Y₂Fe₂O₃S₃ [P4̄m2, No. 115] by PBEsol -> volumetric mass density 4.850 g/cc, average nearest-neighbour interatomic distance 2.133 Å, a 3.625 Å, length of lattice vector c 11.30 Å, average Fe-site bond length (5 nearest neighbors) 2.017 Å